Computed values

* tetragonal Ti2Ag [I4/mmm, #139], DFT-r2SCAN optimised crystal structure: PBEsol + Boltzmann transport with a constant relaxation time (remark: the same calculation in r2SCAN missed its lab check on Hall coefficients for a constant mean free path) ordinary weak-field Hall coefficient at 295 K (negative if electron-like) (field along a) 2.01 ×10⁻¹⁰ m³/C, ordinary weak-field Hall coefficient at 295 K (negative if electron-like) (field along c) 2.58 ×10⁻¹⁰ m³/C, ordinary weak-field Hall coefficient at 295 K (negative if electron-like) (averaged over directions) 2.20 ×10⁻¹⁰ m³/C
* amorphous SiO2 with 4.1 OH groups/nm², In atom (bonded to 3 O of the surface) of the adsorbed product of the step O-H* + (O)2InMe* → (O)3In* + CH4 (earlier: InMe3 binds at O-H and loses Me as CH4, then the grafted group loses Me as CH4 to another O-H), coverage = 0.69/nm2: r2SCAN+rVV10 (remark: one small patch, and a learned potential made the glass; the surface is metastable, as it has a lower form; the product may have lower forms) shortest bond length In-O (to the surface) 1.99 Å, longest bond length In-O (to the surface) 2.01 Å, height above the adsorbate-free surface's top heavy atom -0.8 Å
* Ni2ZnGe [Fm-3m]: RPBE (remark: not checked against measurements) Fermi surface area summed over both spins 41.0 Å⁻², mean Fermi velocity 5.95 ×10⁵ m/s, density of states at the Fermi level 0.548 states/(eV atom)
* clean Si(100)-p(2×2) with buckled dimers, band of the skeletal bend at N bonded to two C and Hf (mixed with the motion of the slab's own bonds; skeletal bend at Hf bonded to three N and two Si; 2 modes per cell) at the reacting site after the step Hf(NEtMe)4 → Hf(NEtMe)3* + NEtMe*, simulation cell of 1.2 nm²: r2SCAN+rVV10 (remark: the product may have lower forms) share of the named motion in the band 31 %
* gas-phase reaction BiCl2(OH) → BiCl2 + OH: a collision-limit estimate on ωB97M(2)//PBE0-D3(BJ) (remark: not checked against measurements) log10 of an upper bound on the high-pressure rate constant in s⁻¹ (200 °C) -16.6, log10 of an upper bound on the high-pressure rate constant in s⁻¹ (300 °C) -10.7, log10 of an upper bound on the high-pressure rate constant in s⁻¹ (400 °C) -6.5
* the reaction Mo(CH2CHCH2)(Cp)* → Mo(Cp)* + CH2CHCH2* on Mo(321): rev-vdW-DF2 Mo-C distance in the transition state (breaking bond) 3.23 Å, magnitude of the transition state's imaginary frequency (rigid slab) 71 cm-1, net Bader charge on the adsorbate in the transition state -1.55 e, zero-point correction to the forward barrier -0.04 eV
* amorphous Al2O3 with 7.2 OH/nm², isopropoxodimethylaluminium adsorbed, supercell area of 1.11 nm²: transition-state theory on optB88-vdW//r2SCAN+rVV10 (remark: not checked against measurements; includes a surface proton's move; one patch of a glass that a learned potential made; the slab has a lower form) Arrhenius activation energy of molecular desorption (250 °C) 2.43 eV, log10 of the rate constant of molecular desorption in s⁻¹ (150 °C) -7.8, log10 of the rate constant of molecular desorption in s⁻¹ (250 °C) -2.2, log10 of the rate constant of molecular desorption in s⁻¹ (350 °C) 1.5, log10 of the rate constant of molecular desorption in s⁻¹ (450 °C) 4.2
* reactant complex of the gas-phase reaction HfCpCl3 + SiCl(OSiH3)3 → HfCl4 + Si(OSiH3)3(cyclo[CHCHCHCHCH]), singlet; second reactant: a molecular model of a chloride; surface modeled: silica: PW6B95-D3(BJ)//ωB97X-D3(BJ) (remark: not checked against measurements) enthalpy at 298 K relative to the separated reactants -35.8 kJ/mol
* amorphous 5:1:3 indium-gallium-zinc oxide, O atom (bonded to 2 In and 2 Zn; 3.51 Å from the defect) at interstitial H (charge -1; as a hydroxyl; nearest metals Zn at 2.4 Å, Zn at 2.4 Å, In at 2.7 Å, In at 2.7 Å and Ga at 2.7 Å): r2SCAN meta-GGA (remark: such values missed their lab check; a learned potential made the glass; it may ionize in a larger cell; metals trap two of the electrons, and in HSE06 such forms are almost never as stable as charge +1) quadrupole coupling C_Q of ¹⁷O -3.08 MHz, field-gradient asymmetry η 0.82
* polar orthorhombic (Pca21) HfO2 with Y on 6.25% of the cation sites, Sc on 6.25% of the cation sites and compensating vacancies on 3.12% of the O sites, stress-free, one quasi-random Hf28Y2Sc2O62 cell, single domain, axis 1 the long one and 3 along the polarization as counted from fluorite: r2SCAN+rVV10 (remark: not checked against measurements) elastic constant C11 378 GPa, elastic constant C22 386 GPa, elastic constant C33 394 GPa, elastic constant C23 132 GPa, elastic constant C13 122 GPa, elastic constant C12 151 GPa
* H atom in an interstitial site at the Σ5 (310) symmetric tilt grain boundary with tilt axis [001] in fluorite CoSi2, 0.89 nm² per solute atom: RPBE (remark: not checked against measurements; the host has moments that may be an artifact; the fracture surfaces are metastable) Rice-Wang change in the work of separation per solute atom (negative if embrittling) (solute at its most stable site on either fracture surface) -0.57 eV
* Y on Hf's site near the interface of monoclinic HfO2(001) on amorphous SiO2, m-HfO2, 0.9 Å from interface 2, 7×O coordination: HSE06 hybrid DFT (remark: one site in one model; a metastable level; this method missed its lab check) vertical level above valence band of monoclinic HfO2 (charge 0 to -1) 3.14 eV, relaxation energy after the vertical transition (charge 0 to -1) 1.69 eV, vertical level above valence band of monoclinic HfO2 (charge -1 to 0) 0.19 eV, relaxation energy after the vertical transition (charge -1 to 0) 1.27 eV, mass-weighted displacement ΔQ between the charge states (0/-1) 3.5 amu^½ Å
* baddeleyite-type HfO2, gold interstitial, charge +3, atom: Hf with 7 O at 2.01 to 2.28 Å and 1 Au at 2.64 Å, 2.6 Å from the defect: PBEsol ΔSCF on r2SCAN geometries (remark: such values missed their lab check, which had only other elements; the frozen core may make Hf's shifts 10 to 20% too large) core-level Hf 4f binding-energy shift (relative to the perfect crystal) 0.69 eV
* ZnMe2 adsorbed on hydroxylated bixbyite In2O3(111), with 3.4 bridging OH per nm², molecular adsorption, coverage 0.56 nm⁻²: HSE06-D3//r2SCAN+rVV10 (remark: not checked against measurements; at best metastable, as a reacted form is lower in r2SCAN+rVV10) adsorption energy (negative if bound) -1.06 eV
* gas-phase reaction TiCp(OiPr)3 → TiCpH(OiPr)2 + Me2CO: PBE0-D3(BJ) magnitude of the transition state's imaginary frequency 236 cm-1, C-H distance in the transition state (breaking bond) 1.824 Å, Ti-O distance in the transition state (breaking bond) 2.595 Å, Ti-H distance in the transition state (forming bond) 1.746 Å
* sublimation Al2(C7H17N2O)2(Me)4(s) → Al2(C7H17N2O)2(Me)4(g) (C7H17N2O has SMILES CN(C)CC([O-])CN(C)C), molecular crystal, space group P-1, 1 formula unit per primitive cell, hypothetical packing copied from the In analogue, an ordered model of a disordered crystal: PBE0-D4//rev-vdW-DF2 (remark: the same calculation in rev-vdW-DF2 missed its lab check on differences between like compounds) static sublimation energy (no vibrations) 102.4 kJ/mol, sublimation enthalpy at 298 K (estimated as the static energy minus 2RT) 97.5 kJ/mol, D4 dispersion part of the static sublimation energy 137.5 kJ/mol